DFT results

formula & space group & case & functional & remark & result & measured \\
\hline
Al$_4$PAsSb$_2$ & No. 8 & -1.5% uniaxial strain along [001] & PBEsol & - & hole effective mass m$_h$* harmonically averaged over directions 0.228 mₑ; E$_{strain}$ 1.645 meV/atom; σ$_{uniaxial}$ (tensile > 0) -1.359 GPa & - \\
AgAuGa$_2$Te$_8$ & No. 2 & - & PET-MAD-S 1.6 (machine-learned potential) & - & ΔH$_f$ -0.10 eV atom⁻¹ & - \\
Mg$_3$Y$_4$Fe$_2$ & No. 10 & - & MS-B86bl & - & average DOS within approximately ±0.2 eV of the Fermi level 0.834 states/eV per atom; spin polarisation in the vicinity of the Fermi level -8.21 %; largest local spin magnetic moment μ$_{spin}$ 1.998 μB & - \\
MgCdScN & No. 10 & - & r2SCAN & - & cell volume per atom 18.1 Å³/atom & - \\
GaAl$_2$P$_3$ & No. 9 & +1% uniaxial strain along [100] & LDA & - & E$_{strain}$ 0.786 meV/atom; σ$_{uniaxial}$ (tensile > 0) 1.304 GPa & - \\
Mn$_2$SiGe & No. 4 & +1.6% biaxial strain in the (001) plane, other dimensions held & HSE06 & - & average DOS within approximately ±0.2 eV of the Fermi level 0.310 states/eV per atom; spin polarisation in the vicinity of the Fermi level -19.87 %; largest local spin magnetic moment μ$_{spin}$ 2.917 μB & - \\
TiMoS3Se & R3m & - & r2SCAN+D3(BJ) & - & average DOS within approximately ±0.2 eV of the Fermi level 0.353 states/eV per atom; arithmetic mean of the Voigt and Reuss shear moduli 31.20 GPa; Hill Young's modulus E$_H$ 78.05 GPa; elastic tensor component C$_{11}$ 185.0 GPa; elastic tensor component C$_{12}$ 57.86 GPa; elastic tensor component C$_{13}$ 12.44 GPa & - \\
Mg$_2$Al$_2$O$_5$ & No. 194 & - & PBEsol & - & calculated lowest direct band-gap energy E$_{dir}$ 3.594 eV & - \\
In2Te5(II) & C2/c & - & HLE16 & - & calculated lowest direct band-gap energy E$_{dir}$ 1.134 eV & - \\
V & No. 229 & +2.25% uniaxial strain along [111], other dimensions held & HISS & - & calculated bandgap energy 0.00 eV & unstrained V (Im-3m): band gap = 0 eV (a metal, no gap) \\
Pt$_2$CuAl$_4$ & No. 12 & - & r2SCAN & - & Debye temperature from elastic constants 326.3 K & - \\
Mg$_2$PbO$_4$ & No. 12 & - & TPSS & doubtful & hole effective mass m$_h$* harmonically averaged over directions 2.550 mₑ & - \\